DFT results

* wurtzite MgS [P63mc], (10-10) surface, 10.5 Å film: HSE06@PBE calculated energy gap 4.29 eV
* intermetallic CoAl5 [P2/m, monoclinic]: DFT (PBEsol) bulk elastic modulus 111 GPa
* beta-Sn3N4 [P63/m], (0001) surface, 8.7 Å film: vdW-DF work function φ 5.70 eV
* HfS2 [P63mc], neutral H interstitial, 24-atom cell: PBE+D3(BJ) maximum host-atom displacement 0.101 Å